Calculated properties

Task: estimate the r²SCAN result for orthorhombic W₂₃ReN₄₈ (C222).
Answer: formation energy per atom -0.28 eV per atom

Task: estimate the r²SCAN+D4 result for rhombohedral aluminium sulphide (R3̄m).
Answer: formation energy per atom -1.18 eV per atom
Experiment gives Al2S3 (P61) a formation enthalpy of -172.9 kcal/mol (298 K, combustion microbomb calorimetry).

Task: estimate the r²SCAN result for orthorhombic NaTa₃O₈ (Ibam).
Answer: formation energy per atom -3.02 eV per atom

Q: What does r²SCAN+rVV10 give for tetragonal Ti₃Re₂Ag (P4/mmm)?
A: The formation energy per atom is -0.31 eV per atom.

Task: estimate the r²SCAN+U result for Sr2CaWO6 (P21/c).
Answer: formation energy per atom -3.06 eV per atom

Q: What does r²SCAN+U give for rhombohedral GdCuO₃ (R3̄c)?
A: The formation energy per atom is -2.20 eV per atom.

Q: What does r²SCAN give for hexagonal Ti₁₅Sb (P6̄m2) (no spin)?
A: The formation energy per atom is -0.07 eV per atom.

Task: estimate the HSEsol result for Ag8In8NTe15 (C2).
Answer: formation energy per atom -0.27 eV per atom

Task: estimate the r²SCAN result for tetragonal AgMg₂AlSe₄ (I4̄2m).
Answer: formation energy per atom -1.11 eV per atom

Q: What does r²SCAN give for rhombohedral FeSc₃O₆ (R3̄)?
A: The formation energy per atom is -3.30 eV per atom.

Q: What does HSEsol give for CaTiTeO6 (P312)?
A: The formation energy per atom is -2.39 eV per atom.

Task: estimate the r²SCAN result for orthorhombic BaNi₂Al₃ (Cmcm).
Answer: formation energy per atom -0.50 eV per atom

Q: What does r²SCAN give for tetragonal LaPd₂Ge₂ (I4/mmm)?
A: The formation energy per atom is -0.89 eV per atom.

Q: What does r²SCANh give for monoclinic Ag₄In₄(TeO₄)(SeO₄)₇ (Cm)?
A: The formation energy per atom is -0.89 eV per atom.

Task: estimate the r²SCAN result for tetragonal AgAu₈ (I4/mmm).
Answer: formation energy per atom -0.03 eV per atom

Task: estimate the r²SCAN result for monoclinic calcium gallogermanate (C2).
Answer: formation energy per atom -2.35 eV per atom